Calculated properties

At the LDA level, L12 Ag3In (space group Pm-3m) shows a ν_H of 0.386, an aggregate compressional wave velocity V_P of 3.878 km/s, a shear sound speed (polycrystalline) of 1.671 km/s and a Debye temperature Θ_D from the average sound velocity of 218.1 K.
According to GFN1-xTB (tight binding), In3P2As (space group Pmn21) has an aggregate compressional wave velocity V_P of 4.280 km/s, a shear sound speed (polycrystalline) of 2.059 km/s and a Debye temperature Θ_D from the average sound velocity of 229.7 K.
At the MACE-MPA-0+D3(BJ) (machine-learned potential) level, ordered In₀.₆Ga₀.₄As (space group Cm) (-1% (100) biaxial strain) shows a volume of 26.1 Å³ per atom.
According to PET-OMAD-S (machine-learned potential), Ni₂InBi (space group Pmn2₁) (+4.5% (010) biaxial strain) has an E_strain of 18.63 meV atom⁻¹ and an avg. in-plane stress (+ = tension) of 3.905 GPa.
According to PBEsol, CaVCrO₄ (space group Imma) (remark: doubtful) has a density of states within about 0.4 eV of the Fermi energy of 0.390 states/eV per atom and a DOS spin polarization near E_F of -98.44 %.
At the WC level, MnCoTe₂ (space group Pmma) (-3% (001) biaxial strain) shows a density of states within about 0.2 eV of the Fermi energy of 0.796 states/eV per atom, a DOS spin polarization near E_F of -1.56 % and a max. atomic spin moment m_s of 2.221 μ_B.
At the PBEsol level, a freestanding sheet of MoSSe (in-plane strain: -3%, biaxial) (remark: without LO-TO splitting) shows a top zone-centre optical mode of 438 cm-1.
In experiments on BaTiO3 (Pm-3m), the bulk modulus is 200 GPa (cubic perovskite). According to PBEsol, cubic BaTiO₃ (space group Pm3̄m) has an incompressibility of 180 GPa.
According to PBE, Fe2Co2PtAu3 (space group P4mm) has a calculated energy gap of 0.00 eV.
According to SevenNet-0 (machine-learned potential), Th2BiPTe2 (space group P-4m2) has an elastic tensor component C44 of 19.15 GPa, a ν_H of 0.363, an aggregate compressional wave velocity V_P of 3.284 km/s, a shear sound speed (polycrystalline) of 1.524 km/s and a Debye temperature Θ_D from the average sound velocity of 166.7 K.
According to PBEsol, Sr₃AsCl₃ (space group Pm3̄m) (remark: without LO-TO splitting) has a top zone-centre optical mode of 179 cm-1.
At the CHGNet 0.3.0 (machine-learned potential) level, a freestanding sheet of InS (in-plane strain: +1%, biaxial) shows an E_strain of 0.503 meV atom⁻¹ and an average in-plane stress (tensile positive) of 0.144 N/m.
When TiO2 (I41/amd) is measured, the band gap is 3.2 eV (anatase). At the PBE level, anatase TiO2 (space group I41/amd) shows a calculated energy gap of 2.16 eV.
According to MACE-MPA-0 (machine-learned potential), monoclinic ZrO₂ (-0.8% (010) biaxial strain) has an E_strain of 1.233 meV atom⁻¹ and an avg. in-plane stress (+ = tension) of -1.979 GPa.
According to PBE, D022 NbAl₃ (space group I4/mmm) (P = 1.5 GPa) (remark: doubtful) has a ρλ figure of merit for c-axis transport of 62.17 10⁻¹⁶ Ω m².
According to vdW-DF-C09, YTe₃ (space group Cmcm) (+1.5% [010]/[001] shear strain) has a calculated energy gap of 0.00 eV.